Simulation summary

r2SCAN+U predicts that a disordered solid solution of Ba2V0.75Fe0.25O4 (P21/c) has a ΔH_mix of -66.1 meV/atom, a regular solution parameter Ω of -2.469 eV per shared site, a ρ of 5.34 g/cm3 and an excess volume over the linear Vegard interpolation between end members of 0.8 %.
DFT (r2SCAN) gives a disordered solid solution of Sn1−xCx (x = 0.067) (Fd-3m) a ΔH_mix of 215.4 meV/atom, a regular solution parameter Ω of 3.462 eV per shared site, a ρ of 5.73 g/cm3 and an excess volume over the linear Vegard interpolation between end members of 0.3 %.
DFT (r2SCAN) predicts that a disordered solid solution of GaxCu1−xN (x = 0.625) (P63mc) has a ΔH_mix of 100.4 meV/atom, a regular solution parameter Ω of 0.857 eV per shared site, a net spin magnetic moment per atom of 0.09 μB/atom, a ρ of 6.02 g/cm3 and an excess volume over the linear Vegard interpolation between end members of 1.2 %.
DFT (r2SCAN) gives a random alloy of Y0.233Sr0.767Si (Cmcm) a ΔH_mix of 61.6 meV/atom, a regular solution parameter Ω of 0.688 eV per shared site, a ρ of 3.70 g/cm3 and an excess volume over the linear Vegard interpolation between end members of -0.7 %.
r2SCAN+rVV10 gives a disordered solid solution of CdSnxGe1−xAs2 (x = 0.25) (I-42d) a ΔH_mix of 4.6 meV/atom, a regular solution parameter Ω of 0.098 eV per shared site, a ρ of 5.60 g/cm3 and an excess volume over the linear Vegard interpolation between end members of 0.0 %.
r2SCAN+rVV10 gives a disordered solid solution of LaSb1−xPx (x = 0.756) (Fm-3m) a ΔH_mix of 35.2 meV/atom, a regular solution parameter Ω of 0.381 eV per shared site, a ρ of 5.43 g/cm3 and an excess volume over the linear Vegard interpolation between end members of 0.1 %.
DFT (r2SCAN) predicts that a disordered solid solution of CuAlxGa1−xSe2 (x = 0.375) (I-42d) has a ΔH_mix of 0.7 meV/atom, a regular solution parameter Ω of 0.011 eV per shared site, a ρ of 5.25 g/cm3 and an excess volume over the linear Vegard interpolation between end members of 0.0 %.
r2SCAN+U predicts that a disordered solid solution of CaxSr1−xNi4O8 (x = 0.2) (R-3m) has a ΔH_mix of 2.3 meV/atom, a regular solution parameter Ω of 0.188 eV per shared site, a net spin magnetic moment per atom of 0.00 μB/atom, a ρ of 4.46 g/cm3 and an excess volume over the linear Vegard interpolation between end members of 0.1 %.
DFT (r2SCAN) gives a disordered solid solution of BaZrxBi1−xO3 (x = 0.25) (Pm-3m) a ΔH_mix of -3.6 meV/atom, a regular solution parameter Ω of -0.096 eV per shared site, a ρ of 7.50 g/cm3 and an excess volume over the linear Vegard interpolation between end members of -0.4 %.
DFT (r2SCAN) predicts that a disordered solid solution of W1.25Nb3.75Si3 (I4/mcm) has a ΔH_mix of -3.4 meV/atom, a regular solution parameter Ω of -0.029 eV per shared site, a ρ of 8.86 g/cm3 and an excess volume over the linear Vegard interpolation between end members of -0.2 %.
DFT (r2SCAN) gives a disordered solid solution of CoxZn1−xPt (x = 0.75) (P4/mmm) a ΔH_mix of 22.1 meV/atom, a regular solution parameter Ω of 0.236 eV per shared site, a net spin magnetic moment per atom of 0.93 μB/atom, a ρ of 15.55 g/cm3 and an excess volume over the linear Vegard interpolation between end members of 0.6 %.
r2SCAN+rVV10 gives a disordered solid solution of ZnSn(Sb1−xPx)2 (x = 0.104) (I-42d) a ΔH_mix of 12.9 meV/atom, a regular solution parameter Ω of 0.276 eV per shared site, a ρ of 5.65 g/cm3 and an excess volume over the linear Vegard interpolation between end members of -0.1 %.